Simulation summary

[PET-MAD corrected by r2SCAN, by classical dynamics] Cu7Se4 (P-1), element: Cu, temperature: 600, vacancies: 0: log Cu tracer diffusivity (or upper bound) in the defect-free crystal at 600 K = -5.08 log₁₀ of cm²/s, activation energy for Cu diffusion in the perfect crystal from MD with a DFT-corrected potential = 0.21 eV
[PET-MAD corrected by r2SCAN, by classical dynamics] Cu3Zr4N4S4 (R-3m), element: Cu, temperature: 600, vacancies: 0: log Cu tracer diffusivity (or upper bound) in the defect-free crystal at 600 K = -6.04 log₁₀ of cm²/s, activation energy for Cu diffusion in the perfect crystal from MD with a DFT-corrected potential = 0.31 eV
[PET-MAD corrected by r2SCAN, by classical dynamics] CuSbSe (Pmn21) (remark: an upper limit): log Cu tracer diffusivity (or upper bound) in the defect-free crystal at 600 K = -8.57 log₁₀ of cm²/s
[PET-MAD corrected by r2SCAN, by classical dynamics] Cu11Se6 (copper selenide) (P-1), element: Cu, temperature: 600, vacancies: 0: log Cu tracer diffusivity (or upper bound) in the defect-free crystal at 600 K = -5.46 log₁₀ of cm²/s
[PET-MAD corrected by r2SCAN+rVV10, by classical dynamics] Cu6TeS2 (Fd-3m), element: Cu, temperature: 600, vacancies: 0: log Cu tracer diffusivity (or upper bound) in the defect-free crystal at 600 K = -4.83 log₁₀ of cm²/s, log₁₀ of the MD-simulated 600 K Cu ionic conductivity σ (defect-free lattice, DFT-corrected machine-learning potential, may be an upper limit) = 0.57 S/cm, activation energy for Cu diffusion in the perfect crystal from MD with a DFT-corrected potential = 0.16 eV
[PET-MAD corrected by r2SCAN, by classical dynamics] Cu6SeS2 (P41212), element: Cu, temperature: 600, vacancies: 0: log Cu tracer diffusivity (or upper bound) in the defect-free crystal at 600 K = -4.86 log₁₀ of cm²/s, log₁₀ of the MD-simulated 600 K Cu ionic conductivity σ (defect-free lattice, DFT-corrected machine-learning potential, may be an upper limit) = 0.68 S/cm, activation energy for Cu diffusion in the perfect crystal from MD with a DFT-corrected potential = 0.17 eV
[PET-MAD corrected by r2SCAN+U, by classical dynamics] Cu2B4O7 (I41cd), element: Cu, temperature: 600, vacancies: 0 (remark: an upper limit): log Cu tracer diffusivity (or upper bound) in the defect-free crystal at 600 K = -7.61 log₁₀ of cm²/s, log₁₀ of the MD-simulated 600 K Cu ionic conductivity σ (defect-free lattice, DFT-corrected machine-learning potential, may be an upper limit) = -2.94 S/cm